Tl₃TiTe₅ [P6₃/mcm, No. 193] / HSE06 / computed VBM–CBM gap: 0.00 eV
Ca₃LuSb₃ [R3c, No. 161] / HSE06 / computed VBM–CBM gap: 0.79 eV
CsTl₄Cl₅ [Cmcm, No. 63] / PBE / formation enthalpy: -1.22 eV/atom
Cs₃BP₂ [C2/c, No. 15] / PBE / formation enthalpy: -0.41 eV/atom
FeSbO4 [P2/c] / r2SCAN / maximum magnetic moment on an individual atom: 3.92 μ_B / net magnetization: 0.00 T / energy by which FM order is favored over the best competing order: -37.1 meV per magnetic atom
CsInBiSb [C2/m, No. 12] / r2SCAN+rVV10 / ρ_calc: 5.87 g/cc / formation energy with respect to competing phases: 16 meV atom⁻¹ / cohesive energy of the solid: 2.60 eV/atom
CsKFe₄O₇ [P312, No. 149] / r2SCAN / computed min. direct gap: 1.44 eV
TiF₄ [I4/mmm, No. 139] / r2SCAN+U / net spin moment: 0.00 Bohr magnetons per atom
KYMn₂O₆ [Cmmm, No. 65] / r2SCAN / formation enthalpy: -2.46 eV/atom
CaLuCuSe₃ [Cmcm, No. 63] / HSE06 / formation enthalpy: -1.67 eV/atom
Be₂PH [R3̄m, No. 166] / diffusion Monte Carlo on cohesion (with LDA's fixed nodes) / diffusion Monte Carlo cohesive energy: 3.23 eV/atom
Li₃PO₄ [P6₃mc, No. 186] / r2SCAN / net spin moment: 0.00 Bohr magnetons per atom
NaLuPd₂F₈ [I422, No. 97] / HSE06 / computed min. direct gap: 3.30 eV
Ac₂MgS₄ [I4̄2d, No. 122] / HSE06 / computed min. direct gap: 3.03 eV
K3ZnH5 [I4/mcm] / r2SCAN+rVV10 / ρ_calc: 2.07 g/cc / formation energy with respect to competing phases: -2 meV atom⁻¹ / cohesive energy of the solid: 2.12 eV/atom
LiBa₂AsTe [P6₃/mmc, No. 194] / r2SCAN+rVV10 / V/N: 33.4 Å3/atom
CsLiCdTe₂ [P4₂/mmc, No. 131] / r2SCAN / net spin moment: 0.00 Bohr magnetons per atom
LiTlZnSe₂ [P3m1, No. 156] / r2SCAN / net spin moment: 0.00 Bohr magnetons per atom
NaCl-type HgO / r2SCAN+rVV10 / formation enthalpy: -0.32 eV/atom; vs experiment: HgO (red, Pnma): formation enthalpy -21.6 kcal/mol (298 K)
TaZnAl [P4122] / r2SCAN / computed VBM–CBM gap: 0.00 eV
LiCuS [P4/nmm, No. 129] / r2SCAN+rVV10 / V/N: 14.2 Å3/atom
ZnAlSbTe [R3m] / r2SCAN+rVV10 / V/N: 28.7 Å3/atom
LuTa₃B₈ [P6/mmm, No. 191] / r2SCAN / G: 226 GPa / Young's modulus: 535 GPa
Na₃ScIr₂O₉ [C2/c, No. 15] / r2SCAN / ρ_calc: 6.25 g/cc / formation energy with respect to competing phases: 13 meV atom⁻¹ / cohesive energy of the solid: 4.75 eV/atom
TiBr₂ [P3̄m1, No. 164] / r2SCAN+U+rVV10 / current spin polarization along the optimal direction: 0.0 % / largest altermagnetic band splitting: 0.00 eV / average AM spin splitting: 0.000 eV
NaBiSnS₄ [P4₁22, No. 91], metal: Na / r2SCAN / cathodic limit vs. Na: 2.12 V / Na capacity of the first reduction step: 37 mAh/g / oxidation potential vs. Na metal: 2.45 V / Na capacity of the first oxidation step: 56 mAh/g
K₃Ag₃Sb₂ [R3̄m, No. 166] / r2SCAN / formation enthalpy: -0.43 eV/atom
Cs2Zn3Nb2S9 [P1] / r2SCAN / formation enthalpy: -1.14 eV/atom
MnFeRhCl6 [P21212] / r2SCAN+rVV10 / V/N: 20.6 Å3/atom
Zr2VH6 [I4/mmm] / r2SCAN / V/N: 8.3 Å3/atom
HfBeGa [P6₃/mmc, No. 194] / r2SCAN / B0: 136 GPa
Na₂SO₃ [P3̄, No. 147] / HSE06 / computed min. direct gap: 6.73 eV